Calculated properties

* NaScMn2O6 [I-42m]: GGA-PBE (remark: not the ground state) ρ 4.549 g/cm³, mean nearest-neighbor separation 1.975 Å, unit-cell parameter a 5.137 Å, c-axis length 7.574 Å, avg. NN distance at the Mn site (6 neighbors) 1.897 Å
* Ba2ZrPbO6 [Fm-3m], -2% isotropic strain within the (001) plane: GGA-PBE ρ 7.284 g/cm³, mean nearest-neighbor separation 2.260 Å, shortest O nearest-neighbour distance 2.060 Å, maximum first-shell O–neighbour separation r_max 2.221 Å, strain along the (001) plane normal 1.347 %